Computed values

HSE06 run on CdSnSbP (Cc) finished: calculated direct band gap = 0.58 eV, calculated band gap in the presence of spin-orbit coupling = 0.50 eV